Calculated properties

[HSE06] Al2Ti7O15 (P-1): calculated electronic band gap = 0.00 eV
[GW (G₀W₀@r2SCAN)] BaP10Si7 (P1): calculated electronic band gap = 1.51 eV